DFT results

Calculations on GeNi$_6$Pd$_2$Si$_7$ (Pm) (-2.25% uniaxial strain along [010]) with DFT (PBEsol) yield a distance from Ni to its farthest first-shell neighbor of 2.876 Å and a mean transverse strain ε$_{trans}$ of 1.055 %.
Calculations on Al$_2$LaO$_6$Sc (I$\bar{4}$2m) (at 1.5 GPa) with SCAN yield an electron effective mass of 1.24 m_0.
Calculations on Co$_6$TaW (P$\bar{6}$m2) (+1.2% uniaxial strain along [11-20]) with DFT (PBE) yield a D(E) averaged from about 0.2 eV below to about 0.2 eV above E$_F$ of 0.956 states/eV per atom.
With DFT (PBEsol), we obtain for FeNi$_5$Pt$_2$ (P4/mmm) (+0.75% biaxial strain in the (001) plane) a strain along the (001) plane normal of -0.904 %.